Simulation summary

crystal; space group; case; theory; net spin on the atom (in its Voronoi cell) [electrons]
Si2N2O; Cmc21; C on N's site next to O on N's site, charge +1, spin 1/2, about C1 symmetry, nucleus: Si with 1 O at 1.62 Å, 2 N at 1.71 to 1.73 Å and 1 C at 1.82 Å, 1.82 Å from the atom with the most spin; DD-PBE0 on HSE06 geometries; 0.013